DFT results

CuK₂As (space group Cmcm, orthorhombic) by DFT-PBE -> theoretical density 3.13 g/cm³, formation energy with respect to competing phases -21 meV atom⁻¹, cohesive energy Ec 2.41 eV per atom
half-Heusler SnPtHf by DFT (r2SCAN) -> theoretical density 12.80 g/cm³, cohesive energy Ec 6.19 eV per atom
NaBrF₄ (space group I4/mcm, tetragonal) by DFT-PBE -> theoretical density 3.21 g/cm³, formation energy with respect to competing phases -73 meV atom⁻¹, cohesive energy Ec 2.78 eV per atom
EuPtIn (space group Pnma) by DFT-PBE -> theoretical density 10.76 g/cm³, formation energy with respect to competing phases -42 meV atom⁻¹, cohesive energy Ec 4.13 eV per atom, total DOS at the Fermi energy 1.02 per eV per atom
IrFe₂ (space group I4/mmm, tetragonal) by DFT (r2SCAN) -> theoretical density 12.97 g/cm³, formation energy with respect to competing phases 11 meV atom⁻¹, cohesive energy Ec 5.65 eV per atom, total DOS at the Fermi energy 0.50 per eV per atom
Au₃Cs₄Cl (space group Im-3m, cubic) by DFT-PBE -> theoretical density 5.89 g/cm³, formation energy with respect to competing phases 23 meV atom⁻¹, cohesive energy Ec 2.40 eV per atom
PtScAs (space group Pnma, orthorhombic) by DFT (r2SCAN) -> theoretical density 10.22 g/cm³, formation energy with respect to competing phases 81 meV atom⁻¹, cohesive energy Ec 5.38 eV per atom, total DOS at the Fermi energy 0.04 per eV per atom
Ru₂NbTi (space group P4/mmm, tetragonal) by DFT-PBE -> theoretical density 9.28 g/cm³, cohesive energy Ec 6.91 eV per atom, total DOS at the Fermi energy 1.00 per eV per atom